First-principles data

At the SCAN level, GaNV3 (space group Cmcm) (remark: doubtful: it includes the strain energy of another functional's geometry) shows a formation energy of -0.80 eV per atom.